Computed values

- MgZn<sub>2</sub>O<sub>3</sub> (space group P3m1), neutral Zn vacancy (site 4 of 4), 36-atom supercell, elemental reference states: DFT-PBEsol energy of formation 5.54 eV
- icosahedral boron arsenide (B<sub>6</sub>As): PET-OMat-S+D3(BJ) (machine-learned potential) formation enthalpy -0.14 eV per atom
- WMoN2 (space group P63/mmc), neutral O interstitial, 32-atom cell: DFT-PBEsol maximum host-atom displacement 0.363 Å
- epsilon-titanium monoxide: PBE+rVV10L+U (remark: doubtful) near-Fermi-level density of states (DOS, window half-width ≈ 0.2 eV) 0.100 states/eV per atom